Calculated properties

beta-Si<sub>3</sub>N<sub>4</sub> (space group P6<sub>3</sub>/m), complex of a vacant nitrogen site and silicon on the nitrogen site, 3-fold Si-coordinated N site (mean distance 1.73 Å) and 3-fold Si-coordinated N site (mean distance 1.74 Å), total magnetic moment 1 μB for q = +1 and 0 μB for q = 0, metastable configuration for q = 0 | HISS (remark: such barriers missed their lab check, and real ones can be far lower) | activation barrier for capture of an electron at charge +1, Marcus model: 2.28 eV | Marcus activation energy for hole capture by the defect in charge state 0: 0.58 eV